DFT results

Ba2BiInSe5 (barium bismuth indium selenide) (Cmc2_1, #36) / HSE06 with spin–orbit coupling / intrinsic a-axis thermopower at 900 K -468 μV/K / thermoelectric power of the undoped crystal parallel to the b axis at 900 K -201 μV/K / undoped c-axis Seebeck coefficient at 900 K 613 μV/K